GGA-PBE predicts that BaCaTi2O6 (P4/mmm) (P4/mmm order with 67% unlike pairs) (remark: doubtful: it includes the strain energy of another functional's geometry) has a relative energy E$_{rel}$ (reference: Fm$\bar{3}$m ordering) of -6.952 meV per atom.